Simulation summary

Ga3RhCa3Ge2 (P-62m) by r2SCAN -> DOS within ~0.4 eV of E_F 0.435 states/eV per atom
Ga2TiF8(010) surface (C2/m), slab thickness = 10.3 Å by r2SCAN -> conduction band minimum below the vacuum level 5.72 eV
Ta4C2Se3S (Pm) by OFR2 -> DOS within ~0.4 eV of E_F 0.228 states/eV per atom
MoVSb4 (Cm), Nb_Mo defect, 1 of 6 replaced by mBEEF -> DOS within ~0.4 eV of E_F 0.458 states/eV per atom
rutile iridium oxide, Se_Ir defect, 12.5% Se doping by HSE06 -> DOS within ~0.4 eV of E_F 0.335 states/eV per atom
wurtz-stannite ZnAg2SiS4(110) surface, slab thickness = 10.0 Å by HSE06 -> mean nearest-neighbour distance 2.244 Å, slab thickness between the outermost nuclei 9.059 Å, shortest interatomic contact 2.081 Å
CuMgNaF6(11-20) surface (P312), slab thickness = 5.1 Å by HISS (remark: doubtful: the run may have ended in a false, metastable or unconverged electronic or spin state) -> calculated E_g^dir 3.346 eV, largest on-site spin moment 0.075 μ_B
Zn3Sr3SiGe2 (R32) by PET-OMat-S (machine-learned potential) -> enthalpy of formation -0.48 eV/atom
IrSr6Ba8 (R-3), neutral v_Sr defect, pure-element reservoirs, 30-atom supercell by rev-vdW-DF2 (remark: doubtful: it includes the strain energy of another functional's geometry) -> formation energy 1.02 eV
magnesium acetylide (P42/mnm) by HSE06 -> atomic volume 12.7 Å³/atom
AuBi2Sb (R-3m), (10-10) surface, 7.4 Å film by HSE06 (remark: doubtful) -> work function Φ 4.23 eV
Pd6ScLa (P4/mmm), neutral Sc_Pd defect (next to 8 Pd and 4 Sc), periodic cell with 32 atoms by HSE06 -> DOS within ~0.4 eV of E_F 0.175 states/eV per atom
Sn2AgAu3(100) surface (Cmcm), slab thickness = 12.0 Å by HSE12s -> calculated E_gap 0.00 eV
Ni2CoTi2Si10 (R-3m), neutral v_Si defect (next to 1 Co, 3 Ni and 6 Si), periodic cell with 45 atoms by vdW-DF-cx -> DOS within ~0.4 eV of E_F 0.350 states/eV per atom
SnGe13 (R3m), neutral v_Ge defect (site 12 of 13), 42-atom host supercell, Sn-rich regime by LDA (remark: doubtful: it includes the strain energy of another functional's geometry) -> formation energy 2.47 eV
ZnMg2Si(010) surface (Amm2), slab thickness = 9.7 Å by HISS -> calculated E_gap 0.00 eV